Calculated properties

- HfZrPtS6 (P3m1, #156): rVV10 formation energy per atom -1.3 eV per atom
- CoAl4 (I4/mmm): r2SCAN formation energy per atom -0.2 eV per atom; vs expt.: CoAl4 (γ): formation enthalpy -161 kJ/mol
- NbVB4 (Pmmm, #47), superlattice period 1 + 1: HSE06 (remark: doubtful: it includes the strain energy of another functional's geometry) formation energy per atom -0.8 eV per atom
- V2Cu (P2_1/m, #11): PET-MAD-S 1.6 (machine-learned potential) formation energy per atom 0.0 eV per atom
- InGaTlSb3 (Cc): r²SCAN+D4 formation energy per atom -0.1 eV per atom
- PbCd2Hg2Se5 (I-4m2): r²SCAN+SOC formation energy per atom -0.5 eV per atom
- Ir3SnPb2 (R32, #155): PBEsol formation energy per atom 0.1 eV per atom
- SrCa2Zn2 (Cmmm, #65): HSE06 formation energy per atom -0.2 eV per atom